DFT results

At the PBEsol on HSE06 geometries level, an interstitial hydrogen atom next to an interstitial hydrogen atom in ZrSiO4 [I41/amd, #141] (spin-1/2 center with charge -1 and roughly C1 symmetry) (remark: this charge is never the stable one) shows a net spin on all the H atoms of 0.09 electrons, a net spin on all the O atoms of 0.17 electrons, a net spin on all the Si atoms of 0.03 electrons and a net spin on all the Zr atoms of 0.71 electrons.